ordered CsTa0.5Nb0.5O3 (Pmm2), -2.4% biaxial strain in the (001) plane; WC (remark: doubtful); hole eff. mass (directional harmonic avg.): 1.520 m₀
Cr3RuCN3 (P3m1); SevenNet-l3i5 (machine-learned potential); ΔEf: -0.22 eV/atom